Calculated properties

[r²SCAN] DyPt2In (P63/mmc): modulus of rigidity (G) = 40.7 GPa, modulus of elasticity = 111 GPa, Poisson's ratio σ = 0.37, density = 13.8 g/cm3, inverse volume compressibility = 136 GPa, universal anisotropy index A^U = 0.22